Simulation summary

| crystal | case | method | remark | result |
|---|---|---|---|---|
| amorphous TiSi<sub>2</sub>O<sub>6</sub> with one added Ni atom | mean over cells' lowest sites | r2SCAN+rVV10 on r2SCAN geometries | not checked against measurements; a learned potential made the glass; an electronic state is unsure | (0/+1) defect level above the top of the valence band 2.83 eV |
| the aqueous equilibrium [CoBr(H2O)5]⁺ + Br⁻ ⇌ [CoBr2(H2O)4] + H2O | - | PBE0-D3(BJ)/SMD//B3LYP-D4 with no outer waters | the same calculation in ωB97M-V/SMD missed its lab check; the method's mean absolute error on like measurements is 10.0 log units | log K for binding at 25 °C 4.9 |